Ti3PdO (space group #221); r2SCAN; nearest-neighbour Ti–O distance: 2.04 Å; nearest-neighbour Ti–Pd distance: 2.89 Å
Ca4Al3Si (space group #25); r2SCAN; nearest-neighbour Al–Si distance: 2.57 Å; d_NN(Al–Al): 2.61 Å; nearest-neighbour Ca–Al distance: 3.20 Å; nearest-neighbour Ca–Si distance: 3.21 Å
Ga2OsO6 (space group #136); r2SCAN; nearest-neighbour Os–O distance: 1.85 Å; nearest-neighbour Ga–O distance: 1.93 Å
Li2ThSnS4 (space group #10); r2SCAN; nearest-neighbour Li–S distance: 2.74 Å; nearest-neighbour Th–S distance: 2.75 Å; nearest-neighbour Sn–S distance: 2.87 Å